Calculated properties

Within PBEsol, Cd3MgZn2O6 (#157) (remark: doubtful: the gap is so narrow that the bands may be inverted) is found to have a hole effective mass (harmonic mean over directions) of 0.259 m_0. Within PBE, Ga2Al3As5 (I-4m2) (-0.8% biaxial strain in the (001) plane) is found to have a hole effective mass (harmonic mean over directions) of 0.163 m_0, an elastic strain energy of 1.087 meV/atom and an average of the two in-plane principal stresses (tension taken as positive) of -0.879 GPa. Within PBE, InAl3O6 (#6) is found to have a hole effective mass (harmonic mean over directions) of 2.993 m_0. Within PBE, cubic KBH4 (#216) (+2% axial strain along [110] at fixed cross-section) is found to have a hole effective mass (harmonic mean over directions) of 1.686 m_0, an elastic strain energy of 0.149 meV/atom and a uniaxial stress σ (positive in tension) of 0.471 GPa. Within r2SCAN, InPO3 (#160) is found to have a hole effective mass (harmonic mean over directions) of 1.012 m_0. RbLiTa2O6 (#25) (ε_[100] = +1%, uniaxial) was studied in PBE (remark: doubtful), where its hole effective mass (harmonic mean over directions) equals 1.757 m_0. Within r2SCAN, Li2TaNbO6 (#225) (pressurized to 7.5 GPa) (remark: doubtful) is found to have a hole effective mass (harmonic mean over directions) of 1.571 m_0. CsRbO (#216) (ε_biax = -1.5% in the (001) plane, all other strains zero) was studied in PBE (remark: doubtful), where its hole effective mass (harmonic mean over directions) equals 2.256 m_0. Within PBE+D3(BJ), Hf3Zr2S10 (#12) (ε_[010] = -1%, uniaxial) is found to have a hole effective mass (harmonic mean over directions) of 0.629 m_0, an elastic strain energy of 0.997 meV/atom and a uniaxial stress σ (positive in tension) of -1.405 GPa. Ge3Si3N8 (#44) (ε_[100] = +0.75%, uniaxial) was studied in PBE+D3(BJ), where its hole effective mass (harmonic mean over directions) equals 0.776 m_0. Ba2SrSeO6 (R-3) was studied in r2SCAN (remark: doubtful), where its hole effective mass (harmonic mean over directions) equals 1.974 m_0. Within LDA, Na5Cl4Br (#166) is found to have a hole effective mass (harmonic mean over directions) of 1.091 m_0. Within LDA, KAsCO (R3m) (remark: doubtful) is found to have a hole effective mass (harmonic mean over directions) of 1.260 m_0. Within r2SCAN, InAlSb2 (#160) (ε_[0001] = -3%, uniaxial) is found to have a hole effective mass (harmonic mean over directions) of 0.279 m_0. TaNbN2 (#5) (ε_[100] = -2.4%, uniaxial) was studied in WC, where its hole effective mass (harmonic mean over directions) equals 0.767 m_0. Cs3ScBr6 (#225) was studied in MS2 (remark: doubtful), where its hole effective mass (harmonic mean over directions) equals 2.700 m_0.